According to r2SCAN+rVV10, one Pd atom on a perfect, vacancy-free 1T-PtSe2 ML sheet (freestanding) (remark: not checked against measurements; may not be converged) has a cross-layer diffusion barrier starting at the landing site of 2.35 eV.
At the r2SCAN+rVV10 level, one chromium atom on free-standing monolayer 1H-WSe2 with a vacancy of one tungsten and all its six selenium neighbours (remark: not checked against measurements; the empty opening is metastable; the atom falls into the opening, which then holds it; leaving the opening costs more) shows a cross-layer diffusion barrier starting at the landing site of 0.00 eV.
According to rev-vdW-DF2 on r2SCAN+rVV10 geometries, single tungsten adatom on suspended monolayer MoS2 (1H polytype) without defects (remark: not checked against measurements; a trap on the path costs more to leave; assumes that the spin changes freely) has a cross-layer diffusion barrier starting at the landing site of 1.14 eV.
At the HSE06+rVV10 on r2SCAN+rVV10 geometries level, an isolated Ga atom on suspended single-layer h-BN with a V_B defect whose 3 nearest-neighbour atoms are replaced by O (remark: not checked against measurements) shows a cross-layer diffusion barrier starting at the landing site of 3.32 eV.
According to RPBE on r2SCAN+rVV10 geometries, one Ru atom on a perfect, vacancy-free 1T-HfSe2 ML sheet (freestanding) (remark: not checked against measurements; assumes that the spin changes freely) has a cross-layer diffusion barrier starting at the landing site of 1.51 eV.
According to HSE06+rVV10 on r2SCAN+rVV10 geometries, one Mo atom on a perfect, vacancy-free 1T-TiS2 ML sheet (freestanding) (remark: not checked against measurements) has a cross-layer diffusion barrier starting at the landing site of 1.33 eV and a ΔE‡ for passage through the sheet from the most stable site of 1.85 eV.
At the RPBE on r2SCAN+rVV10 geometries level, single Ta atom on suspended monolayer h-BN with a six-atom nanopore (one ring missing), 6 rim atoms each saturated by one H (remark: not checked against measurements; a trap on the path costs more to leave; leaving the opening costs more) shows a cross-layer diffusion barrier starting at the landing site of 0.12 eV.
At the r2SCAN+rVV10 level, one Ir atom on free-standing monolayer 1H-WS2 with two S vacancies, one in each face and as close as they can be (remark: not checked against measurements; leaving the opening costs more) shows a cross-layer diffusion barrier starting at the landing site of 2.24 eV.
At the rev-vdW-DF2 level, Li single atom + V_S(top) + V_S(bottom), same column, in free-standing 1H-TaS2 monolayer (remark: not checked against measurements; assumes that the spin changes freely) shows a cross-layer diffusion barrier starting at the landing site of 2.83 eV.
According to RPBE on r2SCAN+rVV10 geometries, one Ni atom on free-standing pristine graphene, at 4% biaxial tension (remark: not checked against measurements) has a cross-layer diffusion barrier starting at the landing site of 5.47 eV.
At the r2SCAN+rVV10 on rev-vdW-DF2 geometries level, single Fe atom on freestanding 1H-NbS2 monolayer with one S vacancy in the top S layer (remark: not checked against measurements; a trap on the path costs more to leave; assumes that the spin changes freely; noisy, as this method makes the sheet falsely magnetic) shows a penetration barrier from above, relative to the landing site of 1.99 eV and a ΔE‡ for upward passage through the sheet, relative to the landing site on the lower face of 2.31 eV.
At the rev-vdW-DF2 on r2SCAN+rVV10 geometries level, one Au atom on free-standing monolayer 1H-WSe2 with two neighbouring Se vacancies in the upper face (remark: not checked against measurements) shows a penetration barrier from above, relative to the landing site of 4.45 eV and a ΔE‡ for upward passage through the sheet, relative to the landing site on the lower face of 2.35 eV.
At the rev-vdW-DF2 on r2SCAN+rVV10 geometries level, single Pd atom on S-deficient freestanding monolayer 1T-HfS2, with a closest pair of S atoms removed from the top and bottom surfaces (remark: not checked against measurements; leaving the opening costs more) shows a cross-layer diffusion barrier starting at the landing site of 1.31 eV.
According to r2SCAN+rVV10, one Hf atom on free-standing pristine monolayer h-BN (remark: not checked against measurements) has a cross-layer diffusion barrier starting at the landing site of 3.60 eV.
According to r2SCAN+rVV10, Re adatom on free-standing 1H-MoS2 monolayer with a θ = 21.8° 5-7 tilt GB featuring Mo-Mo bonds (remark: not checked against measurements; the saddle is unconfirmed; leaving the opening costs more) has a cross-layer diffusion barrier starting at the landing site of 0.75 eV.
At the rev-vdW-DF2 level, single Al atom on freestanding monolayer 1H-TaS2 with an O_S substitutional defect in the upper face (remark: not checked against measurements) shows a penetration barrier from above, relative to the landing site of 2.91 eV and a ΔE‡ for upward passage through the sheet, relative to the landing site on the lower face of 2.68 eV.